First-principles data

Task: estimate the r2SCAN+rVV10 result for a rearranged form of bare monoclinic ZrO2(001), after adsorbing 5.6 HBr per nm² (1.07 nm² cell) (remark: a rebuilt layer, which a real surface needn't reach; from a provisional projection).
Answer: ⟨ICOHP⟩ of intact O–Zr back bonds, before modification, surface O sites taking up 1 added H -6.64 eV and post-modification mean ICOHP of surviving back bonds to Zr at surface O bonded to 1 added H -4.46 eV